Calculated properties

CrRu5Si4 (space group P4/mmm), neutral Cr vacancy, 40-atom cell | r2SCAN+rVV10 (remark: not the ground state; doubtful) | average DOS within approximately ±0.4 eV of the Fermi level 0.339 states/eV per atom
Mg3Y (space group Pm-3m) | DFT-r2SCAN (remark: doubtful) | average DOS within approximately ±0.4 eV of the Fermi level 0.717 states/eV per atom
(010)-oriented InAl2NAs2 surface (space group Cm), 3.7 Å film | DFT-r2SCAN | calculated lowest direct bandgap 2.252 eV
Ca2Mg5Y (space group I4/mmm), (100) surface, 10.7 Å film | DFT-PBEsol | average DOS within approximately ±0.2 eV of the Fermi level 0.786 states/eV per atom
(110)-oriented La2Rh2Au surface (space group Cmmm), 11.4 Å film | r2SCAN+SOC (remark: doubtful: it includes the strain energy of another functional's geometry) | surface energy σ 1.17 J m-2
Cs2MgSnTe4 (space group I-42m), (100) surface, 9.0 Å film | N12-SX | calculated bandgap 2.41 eV
BaP2O4H4 (space group P2/c), neutral O vacancy (VO), 44-atom cell | HSE06+D3(BJ) | calculated largest spacing between adjacent energy levels near the Fermi level 4.876 eV | calculated HOMO-LUMO energy gap ΔEHL 4.876 eV
Fe3Sn, (10-10) film, about 9 Å thick | MS-PBEl | average DOS within approximately ±0.2 eV of the Fermi level 0.609 states/eV per atom | degree of spin polarisation around EF -28.89 % | maximum atom-resolved spin moment 2.623 μ_B